Mo7ReSi16 (P4/mmm)
functional: DFT (PBEsol)
density: 6.85 g/cm³
energy above competing phases: 3 meV/atom
states at Fermi level: 0.16 per eV per atom

Ag2ZnSiS4 (Pmn2_1)
functional: r2SCAN meta-GGA
density: 4.37 g/cm³
energy above competing phases: 14 meV/atom
cohesive energy: 3.55 eV/atom
measured: Ag2ZnSiS4 (monoclinic, Pc): density = 4.366 g/cm³ (calculated from X-ray cell)

CaSn(CO3)2 (P21)
functional: r2SCAN meta-GGA
density: 3.64 g/cm³
energy above competing phases: 104 meV/atom
cohesive energy: 5.64 eV/atom

LaGeP2 (P2_1)
functional: r2SCAN+rVV10
density: 5.09 g/cm³
energy above competing phases: 57 meV/atom